r2SCAN on r2SCAN+rVV10 geometries predicts that a surface Al atom (bonded to 4 O, and to P of the adsorbate; 1.2 Å below the adsorbate-free surface's top heavy atom) beside intact adsorbed PH3 on bare amorphous Al2O3 (coverage 0.90 per nm²) (remark: one small patch, and a learned potential made the glass) has a ground-state Bader charge of Al of 2.46 e and a net Bader charge of the core-ionized aluminum atom, core-hole charge included of 2.79 e.
rev-vdW-DF2//r2SCAN+rVV10 predicts that the ligand transfer F* + Si(CH3)3(NMe2) → NMe2* + SiF(CH3)3, which hands NMe2 to a top Ga atom (originally bonded to 3 F and 2 O) on fluorinated β-Ga$_{2}$O$_{3}$(010) with 11.6×10¹⁴ F/cm² (A = 1.37 nm² per surface cell) (remark: not checked against measurements; includes a rearrangement after desorption; the surface is metastable, as it has a lower form) has an energy of the desorbed gaseous product relative to its adsorbed state of -0.61 eV.
r2SCAN+rVV10 predicts that a gain peak (mostly the antisymmetric deformation of CH3 bonded to N; the higher in wavenumber of 2 such) in the infrared difference spectrum (after less before, reacting groups only, field normal to the surface, 20 cm-1 line width) of the step Hf(NMe2)4 → Hf(NMe2)3* + NMe2* on bare buckled-dimer Ge(100)-p(2×2) surface (A$_{cell}$ = 1.3 nm²) (remark: the product may have lower forms) has a harmonic vibrational frequency of 1499 1/cm.
binary-encounter-Bethe (BEB) theory on G0W0 levels//ωB97X-D3(BJ) predicts that gaseous SnMe(OH)2 (name: dihydroxo(methyl)tin) (remark: not checked against measurements) has a Maxwellian-averaged ionization rate coefficient at an electron temperature of 2 eV of 3.3e-16 m³/s, a Maxwellian-averaged ionization rate coefficient at an electron temperature of 3 eV of 2.5e-15 m³/s, a Maxwellian-averaged ionization rate coefficient at an electron temperature of 5 eV of 1.6e-14 m³/s and a Maxwellian-averaged ionization rate coefficient at an electron temperature of 10 eV of 7.9e-14 m³/s.
r2SCAN on r2SCAN+rVV10 geometries predicts that an O atom (in C9H21O3Ti; bonded to C and Ti, and to Zr of the surface) of the adsorbed product of the step O-H* + Ti(OiPr)4 → O-Ti(OiPr)3* + iPrOH on OH-terminated m-ZrO$_{2}$(001) (7.5 bridging OH nm⁻²) (at a coverage of 0.93/nm²) (remark: the product may have lower forms) has a ground-state Bader charge of O of -1.21 e, a net Bader charge of the core-ionized oxygen atom, core-hole charge included of -0.74 e and an adsorbate's uptake of Bader electrons in response to core ionisation (overstates the charge transfer) of 0.21.
DD-r2SCAN predicts that the N$_\text{O}$-Ga$_\text{Si}$ complex in α-quartz SiO$_{2}$ (lowest formation energy configuration for each q) (remark: the supercell may bias an open shell's anisotropy; not checked against measurements) has a slope of the defect formation energy versus biaxial strain in the (001) plane (tensile positive) for charge state 0 of -69 meV/%, a dE_f/dε for uniaxial stress ∥ [100] (ε > 0 in tension, q = 0, min. over orientations) of -58 meV/% and a strain sensitivity of the defect formation energy under [100] uniaxial tensile stress, signed maximum over orientations (q = 0) of 6 meV/%.
r2SCAN+rVV10 on r2SCAN geometries gives interstitially incorporated Au in amorphous Si$_{3}$N$_{4}$ (Fermi level in the centre of the gap) (remark: not checked against measurements; a learned potential made the glass; no lower charge was tried; the guest binds to a flaw of the glass in some cells) an energetically favored charge state of -1 e.
LAK on r2SCAN geometries predicts that an O atom (bonded to 1 In and 2 Zn; 3.44 Å from the defect) at an O vacancy (charge 0; the missing O was bonded to 1 In and 3 Zn; nearest metals In at 1.5 Å, Zn at 1.9 Å, Zn at 2.2 Å, Zn at 2.9 Å and Zn at 3.3 Å) in amorphous InZnO_x (In/Zn = 1/1) (remark: such values missed their lab check; a learned potential made the glass) has a ¹⁷O QCC (C_Q) of 2.40 MHz.